Si2N2O [Cmc21], P on Si's site, net spin 1 μB at charge 0 and 0 μB at charge -1
functional: DD-r²SCAN + one-dimensional multiphonon theory with HSE06 coupling
remark: one charge is never the lowest (negative U); it has rearranged away from the named sites; one vibration describes it poorly; such values missed their lab check badly, and real capture can be far faster
direct multiphonon electron capture cross-section at 300 K, charge state 0: 1.8e-15 cm²

AlI4(ads) → AlI3(ads) + I(ads) on Al-terminated Al3Ti(110)
functional: optB88-vdW//rev-vdW-DF2
remark: this method puts whole depositions too far uphill; a pose with a barely broken bond is lower
reaction energy with each species adsorbed separately: -0.92 eV

β-Si3N4(0001) with 6.0 NH2 and 6.0 NH per nm², band of the symmetric N-H stretch of NH2 bonded to Si (one mode per cell) at the reacting site after the step N-H* + Hf(NEtMe)4 → N-Hf(NEtMe)3* + HNEtMe, 1.5 nm² cell
functional: PBEsol
remark: not checked against measurements; the product may have lower forms; rough, from few k-points
IR intensity per cell summed over both in-plane directions: 9.0 km/mol

bixbyite Y2O3, manganese interstitial defect (Mn_i)
functional: r²SCAN
remark: may be far off, from a poor partition
Bader charge on Mn for defect charge state q = +4: 1.85 e
Bader charge on Mn for defect charge state q = +3: 1.62 e
Bader charge on Mn for defect charge state q = +2: 1.30 e
Bader charge on Mn for defect charge state q = +1: 0.74 e
Bader charge on Mn for defect charge state q = 0: 0.29 e
Bader charge on Mn for defect charge state q = -1: -0.12 e

ZrN [Fm-3m], substitutional gallium on the zirconium site (GaZr)
functional: PBEsol on r²SCAN geometries
remark: not checked against measurements
solution energy of Ga relative to bulk Ga and bulk Zr: 4.60 eV

aqueous cleavage of the Si-Sb bond of SiF3-SbH2 (a cluster model of antimony-doped silicon) by HF, 3 further explicit waters, etchant at 1 mol/L, associative path
functional: ωB97M-V/SMD//B3LYP-D4
remark: this method missed its lab check
free energy of activation ΔG_act (25 °C, max. rise from reactants or any prior minimum): 63.4 kJ/mol
log10 of the per-bond transition state theory rate in s⁻¹ at 25 °C in 1 M etchant: 1.7
log10 of the dilute-limit bimolecular TST rate constant per bond in M⁻¹ s⁻¹ at 25 °C: 1.7

Co(CH2CHCH2)(CO)3(ads) → Co(CH2CHCH2)(CO)2(ads) + CO(ads) on mixed-terminated (Co/Si) CoSi2(110)
functional: optB88-vdW//rev-vdW-DF2
remark: this method puts whole depositions too far uphill; an adsorbed state has a lower form, perhaps behind a barrier
reaction energy with each species adsorbed separately: -2.52 eV

clean, OH-free siloxane surface of α-quartz SiO2(0001), reaction SiH(NMe2)3 → SiH(NMe2)2* + NMe2* (dissociative adsorption), 1.44 nm² cell
functional: r²SCAN+rVV10
remark: not checked against measurements
energy of adsorption of the unreacted species (exothermic taken as negative): -0.49 eV